DFT results

According to B2GP-PLYP-D3(BJ)//ωB97X-D3(BJ), loss of a neutral Sc atom on electron ionization of gaseous Sc(SH) to leave SH⁺ and 2 free electrons (remark: not checked against measurements; a ground state's spin is unsure) has a thermochemical threshold energy at 0 K of 13.45 eV.

At the CCSD(T)//ωB97X-D3(BJ) level, the gas-phase dissociative electron attachment e⁻ + Si5H12 → Si(SiH3)3 + SiH3⁻ (remark: not checked against measurements) shows a thermochemical threshold energy at 0 K of 1.75 eV.

At the PBE0-D3(BJ)//ωB97X-D3(BJ) level, the gas-phase dissociative ionization e⁻ + Ta(OMe) → Ta + OCH3⁺ (rearranged) + 2 e⁻ (remark: not checked against measurements; includes a large, rough spin-orbit shift; an atom's spin-orbit lowering may be too small) shows a thermochemical threshold energy at 0 K of 11.63 eV.

According to PBE0-D3(BJ)//ωB97X-D3(BJ), the gas-phase dissociative ionization e⁻ + AlBr3(py) → AlBr3⁺ + pyridine + 2 e⁻ (py: pyridine) (remark: not checked against measurements) has a thermochemical threshold energy at 0 K of 11.99 eV.

At the r²SCAN-D4//ωB97X-D3(BJ) level, the gas-phase dissociative electron attachment e⁻ + SiMe3Cl → SiMe2Cl + CH3⁻ (remark: not checked against measurements) shows a thermochemical threshold energy at 0 K of 3.77 eV.

According to CCSD(T)//ωB97X-D3(BJ), the appearance of Br⁺ from gaseous WOBr3 under electron impact (co-products: WOBr2 + 2 e⁻) (remark: not checked against measurements; some of this molecule's thresholds have a large triples correction; a ground state's spin is unsure) has a thermochemical threshold energy at 0 K of 14.80 eV.

According to PBE0-D3(BJ)//ωB97X-D3(BJ), the gas-phase dissociative electron attachment e⁻ + PEt → P + C2H5⁻ (remark: not checked against measurements) has a thermochemical threshold energy at 0 K of 3.04 eV.

According to ωB97M-V//ωB97X-D3(BJ), the gas-phase dissociative ionization e⁻ + SiMe3Et → SiMe2Et + CH3⁺ + 2 e⁻ (remark: not checked against measurements) has a thermochemical threshold energy at 0 K of 13.76 eV.

At the PBE0-D3(BJ)//ωB97X-D3(BJ) level, the gas-phase dissociative ionization e⁻ + CoMe(CO)3 → CoMe(CO)2 + CO⁺ + 2 e⁻ (remark: not checked against measurements; the double hybrid and the other functionals disagree; a ground state's spin is unsure) shows a thermochemical threshold energy at 0 K of 15.04 eV.

According to PBE0-D3(BJ)//ωB97X-D3(BJ), the gas-phase dissociative electron attachment e⁻ + Ru(CO)5 → Ru(CO)4⁻ + CO (remark: not checked against measurements) has a thermochemical threshold energy at 0 K of -0.49 eV.

At the r²SCAN-D4//ωB97X-D3(BJ) level, the gas-phase dissociative ionization e⁻ + HfCp(NH2)2 → Hf(NH2)2 + Cp⁺ + 2 e⁻ (remark: not checked against measurements; the spin-orbit correction may lower a closed shell slightly too much) shows a thermochemical threshold energy at 0 K of 12.79 eV.

At the ωB97M-V//ωB97X-D3(BJ) level, the gas-phase ion-pair formation e⁻ + BeMe2 → BeMe⁺ + CH3⁻ + e⁻ (remark: not checked against measurements) shows a thermochemical threshold energy at 0 K of 11.71 eV.

At the CCSD(T)//ωB97X-D3(BJ) level, the gas-phase dissociative ionization e⁻ + MoClBr3 → MoClBr2 + Br⁺ + 2 e⁻ (remark: not checked against measurements; some of this molecule's thresholds have a large triples correction) shows a thermochemical threshold energy at 0 K of 14.47 eV.

At the CCSD(T)//ωB97X-D3(BJ) level, the gas-phase dissociative electron attachment e⁻ + V(O)Me → VMe⁻ + O (remark: not checked against measurements; some of this molecule's thresholds have a large triples correction) shows a thermochemical threshold energy at 0 K of 5.95 eV.

At the ωB97M-V//ωB97X-D3(BJ) level, the appearance of F⁺ from gaseous NbF2Cl2 under electron impact (co-products: NbFCl2 + 2 e⁻) (remark: not checked against measurements) shows a thermochemical threshold energy at 0 K of 22.96 eV.

According to PBE0-D3(BJ)//ωB97X-D3(BJ), the gas-phase dipolar dissociation e⁻ + PBr → P⁺ + Br⁻ + e⁻ (remark: not checked against measurements) has a thermochemical threshold energy at 0 K of 10.16 eV.

At the CCSD(T)//ωB97X-D3(BJ) level, dissociative electron ionisation of an isolated Hf(NH2)4 molecule into Hf(NH2)3⁺, neutral NH2 and 2 outgoing electrons (remark: not checked against measurements) shows a thermochemical threshold energy at 0 K of 10.40 eV.

At the ωB97M-V//ωB97X-D3(BJ) level, dissociative electron ionisation of an isolated TaO(NH2)3 molecule into TaO(NH2)2⁺, neutral NH2 and 2 outgoing electrons (remark: not checked against measurements) shows a thermochemical threshold energy at 0 K of 11.59 eV.

At the r²SCAN-D4//ωB97X-D3(BJ) level, the gas-phase dissociative ionization e⁻ + Mo(CO)2 → Mo(CO) + CO⁺ + 2 e⁻ (remark: not checked against measurements; a ground state's spin is unsure) shows a thermochemical threshold energy at 0 K of 15.84 eV.

According to PBE0-D3(BJ)//ωB97X-D3(BJ), the gas-phase dissociative electron attachment e⁻ + HNEt2 → NHEt + C2H5⁻ (parent molecule: diethylamine) (remark: not checked against measurements) has a thermochemical threshold energy at 0 K of 3.70 eV.

According to B2GP-PLYP-D3(BJ)//ωB97X-D3(BJ), the gas-phase dissociative ionization e⁻ + SiF3(NHMe) → SiF2(NHMe) + F⁺ + 2 e⁻ (remark: not checked against measurements) has a thermochemical threshold energy at 0 K of 24.32 eV.

According to r²SCAN-D4//ωB97X-D3(BJ), the gas-phase dissociative electron attachment e⁻ + TiCl4(NCMe) → TiCl3(NCMe) + Cl⁻ (NCMe: acetonitrile) (remark: not checked against measurements) has a thermochemical threshold energy at 0 K of -0.11 eV.

According to B2GP-PLYP-D3(BJ)//ωB97X-D3(BJ), the gas-phase dissociative electron attachment e⁻ + SbOF2 → SbF2 + O⁻ (remark: not checked against measurements) has a thermochemical threshold energy at 0 K of 1.71 eV.

At the ωB97M-V//ωB97X-D3(BJ) level, the gas-phase dissociative electron attachment e⁻ + Sn(OH)(OiPr) → Sn(OiPr)⁻ + OH (remark: not checked against measurements) shows a thermochemical threshold energy at 0 K of 3.16 eV.

At the CCSD(T)//ωB97X-D3(BJ) level, the MoF4⁻ + NH2 channel of dissociative attachment to MoF4(NH2) in the gas phase (remark: not checked against measurements; some of this molecule's thresholds have a large triples correction) shows a thermochemical threshold energy at 0 K of 0.53 eV.

At the r²SCAN-D4//ωB97X-D3(BJ) level, the gas-phase dissociative electron attachment e⁻ + NiH(acac) → Ni(acac) + H⁻ (acac: acetylacetonato) (remark: not checked against measurements) shows a thermochemical threshold energy at 0 K of 1.85 eV.

According to r²SCAN-D4//ωB97X-D3(BJ), the gas-phase ion-pair formation e⁻ + MeSO3H → CH3SO3⁺ (rearranged) + H⁻ + e⁻ (parent molecule: methanesulfonic acid) (remark: not checked against measurements) has a thermochemical threshold energy at 0 K of 12.34 eV.

According to CCSD(T)//ωB97X-D3(BJ), e + AlCl3(CO) → Cl + AlCl2(CO)+ + 2e (dissociative ionization, gas phase) (remark: not checked against measurements) has a thermochemical threshold energy at 0 K of 12.09 eV.

At the ωB97M-V//ωB97X-D3(BJ) level, the gas-phase dissociative electron attachment e⁻ + SeMe(CF3) → SeMe⁻ + CF3 (remark: not checked against measurements) shows a thermochemical threshold energy at 0 K of 1.13 eV.

According to CCSD(T)//ωB97X-D3(BJ), the gas-phase ion-pair dissociation e⁻ + SiI4 → SiI3⁺ + I⁻ + e⁻ (remark: not checked against measurements) has a thermochemical threshold energy at 0 K of 6.99 eV.

At the PBE0-D3(BJ)//ωB97X-D3(BJ) level, the gas-phase ion-pair formation e⁻ + RhH(PF3)4 → Rh(PF3)4⁺ + H⁻ + e⁻ (remark: not checked against measurements) shows a thermochemical threshold energy at 0 K of 9.40 eV.

At the PBE0-D3(BJ)//ωB97X-D3(BJ) level, the gas-phase dissociative ionization e⁻ + AcOnBu → CH3CH2CH2CHOC(O)CH3 + H⁺ + 2 e⁻ (parent molecule: butyl acetate) shows a thermochemical threshold energy at 0 K of 17.59 eV.